Calculated properties

| formula | space group | functional | remark | highest Γ-point phonon frequency [cm^-1] |
|---|---|---|---|---|
| Al₂MnNi | No. 123 | DFT-PBEsol | without LO-TO splitting | 344 |
| GaGdO3 | Cmcm | SevenNet-0 (machine-learned potential) | without LO-TO splitting | 615 |
| Fe₈Ge₄Li₃Zn | No. 139 | DFT-PBEsol | without LO-TO splitting | 537 |
| CdMgPd₂Sr | No. 119 | DFT-HSE06 | without LO-TO splitting | 218 |
| GeIrV | No. 111 | PET-OMat-S (machine-learned potential) | without LO-TO splitting | 334 |
| B2 MoW | - | PET-OMat-S (machine-learned potential) | without LO-TO splitting | 176 |
| Ag₂Co₂Cu | No. 107 | EAM (force field) | without LO-TO splitting | 262 |
| CHfNTi | No. 123 | DFT-PBEsol | doubtful: two programs disagree under PBEsol; without LO-TO splitting | 649 |
| Ag₂AuCoIn₂ | No. 156 | PET-OMat-S (machine-learned potential) | without LO-TO splitting | 158 |
| Hf₂N₄TiZr | No. 47 | PET-OMat-S (machine-learned potential) | without LO-TO splitting | 544 |
| Y2NiZn | P21/m | MACE-MPA-0 (machine-learned potential) | without LO-TO splitting | 165 |
| Au₂CuSb₄ | No. 166 | DFT-HSE06 | without LO-TO splitting | 164 |